Simulation summary

HSE predicts that Li on Ge's site in zinc-blende GeSi (F-43m) has a minimum Li–Ge interatomic distance in charge state -2 of 2.52 Å, an off-center displacement of Li (charge state -2) of 2.22 Å, a minimum Li–Ge interatomic distance in charge state -3 of 2.54 Å and an off-center displacement of Li (charge state -3) of 2.19 Å.